Simulation summary

single iridium atom on the (0001) face of magnesium / DFT-PBEsol (remark: the same calculation in r2SCAN+rVV10 missed its lab check on barriers; the adatom is metastable, as it's lower once it enters or rearranges the surface) / activation energy for adatom exchange with a surface atom: 0.067 eV
lone ruthenium adatom on a pseudomorphic Pd monolayer film on Cu(100) / RPBE (remark: not checked against measurements; the adatom is metastable, as it's lower once it enters or rearranges the surface; the adatom is partly embedded, or the surface buckles under it; probably depends on the cell's size; the added element's arrangement is assumed) / activation energy for adatom exchange with a surface atom: 0.403 eV
a single Mo adatom on one layer of pseudomorphic Ru on Ta(110) / RPBE (remark: not checked against measurements; the adatom is metastable, as it's lower once it enters or rearranges the surface; it may sink or react before it hops; the clean slab's structure differs between functionals; the added element's arrangement is assumed) / activation energy for adatom exchange with a surface atom: 0.567 eV